Bi3SbO7 (No. 2) by r2SCAN → CB to CB+1 separation ΔE at the CBM k-point 0.71 eV, smallest energy separation to the next band among states near the valence band maximum 0.08 eV, mh* along the lightest direction 2.55 m_e, hole effective mass in the heaviest direction 5.19 m_e, splitting between the spin-up and spin-down valence band maxima 0.00 eV, vertical energy spacing from the valence band edge to the next band below 0.30 eV
NbMoN2 (Pmmn) by r2SCAN → formation enthalpy -0.79 eV/atom
Ba2OTe (No. 129) by r2SCAN → bulk modulus 38 GPa
Zn16PdY2 (0001) (No. 160) by RPBE → E_ads(C) from RPBE 2.30 eV
AlCdAsSe (No. 29) by r²SCAN, without spin-orbit coupling, at 300 K → electron DOS mass 0.13 m_e, hole density-of-states effective mass 0.90 m_e
Al9Ir2Sr (312) (No. 141) by r2SCAN → surface energy 1.12 J/m2
La2W2O9 (P-1), (100) surface by r2SCAN → VBM depth below vacuum 7.38 eV
TaSr6O8 (111) (No. 225) by r2SCAN → r2SCAN energy change on adsorption of H2 without dissociation -0.10 eV